Computed values

Crystal, System, Functional, Remark, Transition-state C–H distance (reacting atoms) [Å], Transition-state H–Ru distance (reacting atoms) [Å], Transition-state C–Ru distance (reacting atoms) [Å]
bare Ru(0001) slab, "reaction Ru(EtCp)(NC4H4) → C11H12NRu* + H* (by C-H scission; Ru(EtCp)(NC4H4) = (ethylcyclopentadienyl)(pyrrolyl)ruthenium) at a full inhibitor layer of acetylacetone (enol) (bound by Hacac → C5H7O2* + ½ H2; 2.5 per nm²), slab cell with a surface area of 1.57 nm²", r2SCAN+rVV10, "a spectator ligand has slipped on or left its metal; an unconfirmed saddle; other bonds change too; the inhibitors move aside, over an unknown barrier", 1.45, 1.68, 2.13